Calculated properties

compound; symmetry; case; functional; result
Fr3HCl2; P-3m1; Rb substituting for Fr (next to 3 Cl and 3 H), 1 in 12; r²SCAN0; "calculated widest gap near the Fermi level 4.505 eV; calculated gap between filled and empty levels 4.505 eV"
delafossite CuInO2; -; Pd atom occupying a Cu lattice site, 1 of 7 replaced; HSE06; "calculated widest gap near the Fermi level 1.300 eV; calculated gap between filled and empty levels 1.300 eV; net spin moment of the cell 1 μB; largest spin moment on one atom 0.661 μB"